DFT results

RbMgSbBr6 (space group P312), (11-20) surface, 10.6 Å film / SOGGA (remark: doubtful: it includes the strain energy of another functional's geometry) / surface energy 0.17 J/m^2
ordered Sr₁.₅Ca₀.₅Zn(110) (space group P4/mmm), 10.9 Å film / DFT-PBEsol / surface energy 0.54 J/m^2
Zr₅Fe₄Co(110) (space group P4/mmm), 6.6 Å film / MACE-MPA-0 (machine-learned potential) / surface energy 1.82 J/m^2
Ti4RhPd (space group P4/mmm), (110) surface, 8.6 Å film / DFT-r2SCAN / surface energy 2.16 J/m^2
BaMg₂Si₂(100) (space group I4/mmm), 6.9 Å film / DFT-r2SCAN / surface energy 1.01 J/m^2
HfZrCTe(112̄0) (space group P3̄m1), 8.7 Å film / DFT-HSE06 (remark: doubtful: it includes the strain energy of another functional's geometry) / surface energy 1.72 J/m^2
Sc4PdIn3 (space group P4/mmm), (110) surface, 7.0 Å film / r2SCAN+D3(BJ) (remark: doubtful: it includes the strain energy of another functional's geometry) / surface energy 1.36 J/m^2
ScTiNi₂(110) (space group P4/mmm), 6.4 Å film / DFT-HSE06 (remark: doubtful: it includes the strain energy of another functional's geometry) / surface energy 1.46 J/m^2
ThAu2In (space group Fm-3m), (110) surface, 12.5 Å film / OFR2 (remark: doubtful: it includes the strain energy of another functional's geometry) / surface energy 1.11 J/m^2
Fe₂Co₅Ge(100) (space group Pbam), 12.2 Å film / DFT-HSE06 (remark: doubtful: it includes the strain energy of another functional's geometry) / surface energy 1.87 J/m^2
ordered Rb₀.₅Li₀.₅Cl(100) (space group Cmcm), 4.1 Å film / DFT-HSE06 / surface energy 0.19 J/m^2
β-RbCrCl₃(110), 12.0 Å film / DFT-HSE06 (remark: not the ground state) / surface energy 0.06 J/m^2
Au₅Zn₂Al₂(010) (space group C2/m), 6.5 Å film / PET-OMat-S (machine-learned potential) / surface energy 0.63 J/m^2
Nb2Rh (space group I4/mcm), (101) surface, 8.0 Å film / DFT-HSE06 (remark: doubtful: it includes the strain energy of another functional's geometry) / surface energy 2.58 J/m^2
Zr₅Rh₄Cu(110) (space group P4/mmm), 4.6 Å film / DFT-r2SCAN / surface energy 1.51 J/m^2
Hf₄ZrRh(110) (space group P4/mmm), 6.8 Å film / DFT-PBEsol / surface energy 1.81 J/m^2